| Formula | Case | Theory | Remark | Result |
|---|---|---|---|---|
| the reaction 2 Al(CH3CH(CH2)CH3)3(g) + 1/2 [Cu(iPr-amd)]2(g) → CuAl(s) + Al(CH3CH(CH2)CH3)2(iPr-amd)(g) + 4 CH3C(CH2)CH3(g) + 2 H2(g) | iPr-amd: N,N'-diisopropylacetamidinate | r2SCAN+rVV10//rev-vdW-DF2 | this method missed its lab check, putting depositions too far uphill | ΔE_elec of reaction 0.39 eV; reaction free energy at 200 °C with each gas at 1 bar -3.28 eV; reaction free energy at 300 °C with each gas at 1 bar -3.93 eV; reaction free energy at 400 °C with each gas at 1 bar -4.58 eV |
| near-interfacial H_i defect in an a-La2O3/a-SiO2 stack | 1.6 Å into the amorphous La2O3 from interface 2, bonded to 1 La + 1 O at charge +1, bonded to 4 La at charge -1, Fermi level at the VBM of amorphous La2O3, against H2 molecules | HSE06 hybrid DFT | one site in one model; includes a wider rearrangement of the stack; not converged with the cell's size; its depth differs with its charge; not checked against measurements | formation energy of the -1 charge state 3.03 eV |